First-principles data

With PBEsol, we obtain for tetragonal As4Au4Bi3Pd4SbSr4 in I4mm, No. 107 a N(E) within ~0.4 eV of EF of 0.413 states/eV per atom and a mixing enthalpy with respect to P4/nmm SrPdAuAsSb and P4/nmm SrPdAuAsBi of -2.484 meV per atom.
Calculations on the (100) surface of Hf2Nb3C2N3 in C2/m (13.8 Å film) with PBEsol yield an E_surf of 3.9 J/m2.
With PBEsol, we obtain for monoclinic AlGa5Ti8 in C2/m, No. 12 a bulk modulus K of 130 GPa.
With r2SCAN+rVV10, we obtain for a 2D slab of monoclinic Cl2O2W in Cc, No. 9 (1 monolayer) a CBM effective mass of 0.52 m_0.
Calculations on a neutral O self-interstitial (O_i) in monoclinic Al2Ca6O in C2/m, No. 12 (36-atom cell, chemical potentials of the pure elements) with r2SCAN yield a formation energy of -6.7 eV.
Calculations on Te-site Se (Se_Te) (site 1 of 3) in monoclinic Mo4S5Te3 in Pm, No. 6 (site fraction 1/6) with HSE06+D3(BJ) yield a theoretical largest gap near EF of 0.991 eV and a theoretical HOMO-LUMO energy gap ΔEHL of 0.991 eV.
Calculations on a (11-20) slab of hexagonal InLaPdPt in P-6m2, No. 187 (d_slab = 11.5 Å) with HSE06 (remark: doubtful) yield a N(E) within ~0.2 eV of EF of 0.404 states/eV per atom.
Calculations on wolframite-type NbO4Sc with PBEsol+DMFT yield a largest paramagnetic-state d-shell local moment at long times of 0.000 μB and a highest instantaneous on-site magnetic moment of the d electrons of 1.351 μB.